formula	space group	functional	G-modulus [GPa]	elastic modulus [GPa]
CaHf2N3	P-3m1, no. 164	r2SCAN meta-GGA	157	377
Y2Pd	I4/mmm, no. 139	r2SCAN meta-GGA	31	81
CaMg3Ni2H8	P-1	r2SCAN meta-GGA	29	74
ordered AcAs0.25P0.75	Pm-3m, no. 221	r2SCAN+rVV10	44	110
BaZr2Si8N14	P3m1, no. 156	r2SCAN meta-GGA	126	316
Mg4Ti7N12	C2, no. 5	r2SCAN meta-GGA	146	351
Tc5Ge2As5	P-4n2	r2SCAN+rVV10	98	249
La12OCl34	Pm	r2SCAN meta-GGA	16	41
Y6Zr21C26	Fm-3m, no. 225	r2SCAN meta-GGA	139	338
V2MoRu	Fm-3m	r2SCAN+rVV10	127	328
Cs2KSc9Hf6N18	P-31m, no. 162	r2SCAN meta-GGA	103	256
Zn11Mn6Fe6O32	R-3m	r2SCAN+U	68	181
Sc4Ti3ReN8	R-3m, no. 166	r2SCAN meta-GGA	181	442
ScIrO3	R-3, no. 148	r2SCAN meta-GGA	70	189
CsPd2As2	Cmcm	r2SCAN meta-GGA	14	36
Hf5Ni21Pt5Te10	I4, no. 79	r2SCAN meta-GGA	43	106
Ti7MoN8	P4/mmm, no. 123	r2SCAN meta-GGA	175	439
NaY2Rh2O7	Cmc21	r2SCAN+rVV10	56	150
LaAsS	Pnma	r2SCAN meta-GGA	44	109
Ca3Pd2	R-3, no. 148	r2SCAN meta-GGA	19.4	50.4
ZnPtSe2	P42/mmc, no. 131	r2SCAN+rVV10	14	40
TiSnBO3N	P3, no. 143	r2SCAN meta-GGA	28	70
KBaPt3AuTl2In2	Pm, no. 6	DFT (PBEsol)	14	39
Ni37Os2O40	P1, no. 1	r2SCAN+U	99	257
La4Ti3O12	P21/c, no. 14	r2SCAN meta-GGA	60	150
SmNi2As2	I4/mmm	r2SCAN meta-GGA	57	148
LiMg2Ni3Al2	P4/mmm, no. 123	r2SCAN meta-GGA	41	101
IrSbTe	P213	r2SCAN+rVV10	91	224
ordered SrHf0.5Zr0.5S3	P21/c, no. 14	r2SCAN meta-GGA	41	105
Li3Ba4CuP4	P63/mmc, no. 194	r2SCAN+rVV10	34	83
Ho6ScSe8	Fm-3m, no. 225	r2SCAN meta-GGA	46	115
Mn6Zn2BN	Fm-3m, no. 225	r2SCAN meta-GGA	82	195